Crystal; Symmetry; Theory; Remark; ω_max(Γ) [cm^-1]
AlYBaSe₄; P2₁/m, #11; r2SCAN+rVV10; "has imaginary modes; without LO-TO splitting"; 411
V₅CuK₄O₁₅Cl; P4, #75; DFT (r2SCAN); without LO-TO splitting; 1046
CsAlH4; Pnma; DFT (r2SCAN); without LO-TO splitting; 1806
Ca2GaRhO5; Cmc21; DFT (r2SCAN); without LO-TO splitting; 697
Mn₃Y₂Sb₃O₁₄; C2/m, #12; r2SCAN+U; "has imaginary modes; without LO-TO splitting"; 810
CsLaS2; R-3m; r2SCAN+rVV10; without LO-TO splitting; 247
tysonite lanthanum fluoride; P-3c1, #165; DFT (r2SCAN); without LO-TO splitting; 435
AgYSr₂Se₄; P2/m, #10; r2SCAN+rVV10; without LO-TO splitting; 198
Co₃(C₄O₄)₂(OH)₂; C2/m, #12; DFT (r2SCAN); "has imaginary modes; without LO-TO splitting"; 3806
YCrWO6; Pna21; r2SCAN+U; without LO-TO splitting; 887
ZnCaBaSb₂; Cmc2₁, #36; r2SCAN+rVV10; without LO-TO splitting; 232
ScWN3; P21/m; DFT (r2SCAN); without LO-TO splitting; 974